| Compound | Symmetry | Case | Theory | Result |
|---|---|---|---|---|
| TlLuTe2 | R-3m | on the lattice of TlSbTe2 | DFT-PBE | calculated E_g (direct) 1.190 eV |
| CrNiTe2 | P-3m1 | +3% uniaxial strain along [11-20] | DFT-PBEsol | calculated E_g 0.00 eV |
| Al4AsN3 | Cm | - | DFT-PBEsol | average DOS within approximately ±0.2 eV of the Fermi level 0.066 states/eV per atom |
| Au2Se3 | Fdd2 | - | DFT-PBEsol | average volume per atom 22.6 Å^3/atom |